Computed values

compound, space group, theory, result
ScBeP, P63/mmc, r2SCAN meta-GGA, density 3.43 g/cm³; energy above competing phases 110 meV/atom; cohesive energy 4.76 eV/atom; states at Fermi level 0.20 per eV per atom
AgAlAsCl7, P63mc, r2SCAN meta-GGA, density 2.56 g/cm³; energy above competing phases 35 meV/atom; cohesive energy 3.00 eV/atom
ZrMnNi₄, F4̄3m, r2SCAN meta-GGA, density 8.24 g/cm³; cohesive energy 4.98 eV/atom; states at Fermi level 0.619 per eV per atom
Cs₄TeBrCl, I4mm, r²SCAN+rVV10, density 4.01 g/cm³; cohesive energy 2.96 eV/atom